DFT results

bare Si(001)-(2×1) surface, biaxial strain −3.0%, reaction SiH3CH3(g) → SiH2CH3* + H* (dissociative adsorption) at the two atoms of one dimer (bare Si and bare Si), 2.22 nm² surface cell
functional: transition-state theory on HSE06-D3(BJ)//r²SCAN+rVV10
remark: r2SCAN+rVV10 missed its lab check on barriers
log10 of the rate of crossing the barrier in s⁻¹ (from the gas at 1 Torr, per free site, 400 °C): 4.0
log10 of the rate of crossing the barrier in s⁻¹ (from the gas at 1 Torr, per free site, 600 °C): 3.6
log10 of the rate of crossing the barrier in s⁻¹ (from the gas at 1 Torr, per free site, 800 °C): 3.4
log10 of the rate of crossing the barrier in s⁻¹ (from the gas at 1 Torr, per free site, 1000 °C): 3.3
log10 of the rate constant of crossing the barrier in s⁻¹ (from the adsorbed state, 400 °C): 9.7
log10 of the rate constant of crossing the barrier in s⁻¹ (from the adsorbed state, 600 °C): 10.3

hydroxylated α-cristobalite SiO2(101) (4.9 OH/nm², single silanols), etch step (*O)SiF3 + HBr(g) → *OH + SiBrF3(g) (HBr breaking the last Si-O back bond; once the site has reacted with 2 HF), 1.63 nm² surface cell
functional: transition-state theory on rev-vdW-DF2//r²SCAN+rVV10
remark: r2SCAN+rVV10 missed its lab check on barriers; a higher saddle may lie on the way; the saddle covers only a later part of the step
log10 of the rate of crossing the barrier in s⁻¹ (from the gas at 1 Torr, per free site, 25 °C): -15.0
log10 of the rate of crossing the barrier in s⁻¹ (from the gas at 1 Torr, per free site, 250 °C): -7.8
log10 of the rate of crossing the barrier in s⁻¹ (from the gas at 1 Torr, per free site, 600 °C): -3.9
log10 of the rate constant of crossing the barrier in s⁻¹ (from the start of the path, 25 °C): -9.5
log10 of the rate constant of crossing the barrier in s⁻¹ (from the start of the path, 250 °C): 0.2
log10 of the rate constant of crossing the barrier in s⁻¹ (from the start of the path, 600 °C): 5.4

otherwise H-covered Si(110), reaction GeH4(g) → GeH3* + H* (dissociative adsorption; GeH3 goes to the Si atom and H to the Ge atom) at two bonded surface atoms (bare Si and bare Ge), 1.25 nm² cell
functional: transition-state theory on r²SCAN+rVV10
remark: this method missed its lab check on barriers; a lower path may exist; one fragment hasn't reached its own site
log10 of the rate of crossing the barrier in s⁻¹ (from the gas at 1 Torr, per free site, 400 °C): 1.4
log10 of the rate of crossing the barrier in s⁻¹ (from the gas at 1 Torr, per free site, 600 °C): 1.9
log10 of the rate of crossing the barrier in s⁻¹ (from the gas at 1 Torr, per free site, 800 °C): 2.2
log10 of the rate of crossing the barrier in s⁻¹ (from the gas at 1 Torr, per free site, 1000 °C): 2.5
log10 of the rate constant of crossing the barrier in s⁻¹ (from the adsorbed state, 400 °C): 8.3
log10 of the rate constant of crossing the barrier in s⁻¹ (from the adsorbed state, 600 °C): 9.3

monoclinic ZrO2(-111) with a bridging hydroxyl coverage of 4.5 OH/nm², reaction O-Zr(NEtMe)3* + H2O → O-Zr(NEtMe)2(OH)* + HNEtMe (co-reactant's ligand exchange; following O-H* + Zr(NEtMe)4 → O-Zr(NEtMe)3* + HNEtMe; the grafted Zr is bonded to two O of the surface), 1.33 nm² surface cell
functional: transition-state theory on RPBE//r²SCAN+rVV10
remark: r2SCAN+rVV10 missed its lab check on barriers; the barrier may be largely the molecule's release from another site
log10 of the rate of crossing the barrier in s⁻¹ (from the gas at 1 Torr, per free site, 200 °C): -0.8
log10 of the rate of crossing the barrier in s⁻¹ (from the gas at 1 Torr, per free site, 300 °C): -0.4
log10 of the rate of crossing the barrier in s⁻¹ (from the gas at 1 Torr, per free site, 400 °C): -0.1
log10 of the rate constant of crossing the barrier in s⁻¹ (from the adsorbed state, 100 °C): 5.1
log10 of the rate constant of crossing the barrier in s⁻¹ (from the adsorbed state, 200 °C): 6.7
log10 of the rate constant of crossing the barrier in s⁻¹ (from the adsorbed state, 300 °C): 7.8

Ge(001)-(2×1) with all other surface sites capped by H, reaction Si2H6(g) → SiH3* + SiH3* (dissociative adsorption) at the two atoms of one dimer (bare Ge and bare Ge), 2.56 nm² surface cell
functional: transition-state theory on HSE06-D3(BJ)//r²SCAN+rVV10
remark: r2SCAN+rVV10 missed its lab check on barriers
log10 of the rate of crossing the barrier in s⁻¹ (from the gas at 1 Torr, per free site, 300 °C): 3.4
log10 of the rate of crossing the barrier in s⁻¹ (from the gas at 1 Torr, per free site, 400 °C): 3.1
log10 of the rate of crossing the barrier in s⁻¹ (from the gas at 1 Torr, per free site, 500 °C): 3.0
log10 of the rate constant of crossing the barrier in s⁻¹ (from the adsorbed state, 300 °C): 9.1
log10 of the rate constant of crossing the barrier in s⁻¹ (from the adsorbed state, 400 °C): 9.5
log10 of the rate constant of crossing the barrier in s⁻¹ (from the adsorbed state, 500 °C): 9.8

amorphous Si3N4 with 4.3 NH2 and 4.3 NH per nm², etch step (*N)2(*NH)Si(NH2) + HF(g) → (*N)2(*NH)SiF + NH3(g) (HF replacing NH2, with a neighbouring group of the surface as the proton's relay), at the Si that starts bonded to N at 1.71, N at 1.71, N at 1.81 and N at 1.85 Å, whose 1.71 Å bond breaks, 1.16 nm² cell
functional: transition-state theory on HSE06-D3(BJ)//r²SCAN+rVV10
remark: r2SCAN+rVV10 missed its lab check on barriers; its edge-sharing tetrahedra may be unusually reactive; one patch of a glass that a learned potential made; one site of one small amorphous model; other bonds change too; the surface is metastable, as it has a lower form
log10 of the rate of crossing the barrier in s⁻¹ (from the gas at 1 Torr, per free site, 25 °C): -7.6
log10 of the rate of crossing the barrier in s⁻¹ (from the gas at 1 Torr, per free site, 250 °C): -3.7
log10 of the rate of crossing the barrier in s⁻¹ (from the gas at 1 Torr, per free site, 600 °C): -1.7

otherwise hydrogen-terminated silicon (001)-(2×1) with one arsenic atom in the nearest equivalent top site not bonded to the reaction site, reaction Si2H6(g) → SiH3* + SiH3* (dissociative adsorption) at the two atoms of one dimer (bare Si and bare Si), As with no H attached, in-plane cell area 2.36 nm2
functional: transition-state theory on HSE06-D3(BJ)//r²SCAN+rVV10
remark: r2SCAN+rVV10 missed its lab check on barriers
log10 of the rate of crossing the barrier in s⁻¹ (from the gas at 1 Torr, per free site, 400 °C): 2.4
log10 of the rate of crossing the barrier in s⁻¹ (from the gas at 1 Torr, per free site, 600 °C): 2.4
log10 of the rate of crossing the barrier in s⁻¹ (from the gas at 1 Torr, per free site, 800 °C): 2.4
log10 of the rate of crossing the barrier in s⁻¹ (from the gas at 1 Torr, per free site, 1000 °C): 2.5
log10 of the rate constant of crossing the barrier in s⁻¹ (from the adsorbed state, 400 °C): 8.7
log10 of the rate constant of crossing the barrier in s⁻¹ (from the adsorbed state, 600 °C): 9.6

H-covered 4H-SiC(000-1), reaction NH3(g) + H* → NH2* + H2(g) (exchange with a surface group; the two bonds swap partners) at a surface C atom, 0.98 nm² cell
functional: transition-state theory on r²SCAN+rVV10
remark: not checked against measurements
log10 of the rate of crossing the barrier in s⁻¹ (from the gas at 1 Torr, per free site, 1100 °C): -8.3
log10 of the rate of crossing the barrier in s⁻¹ (from the gas at 1 Torr, per free site, 1350 °C): -5.7
log10 of the rate of crossing the barrier in s⁻¹ (from the gas at 1 Torr, per free site, 1600 °C): -3.8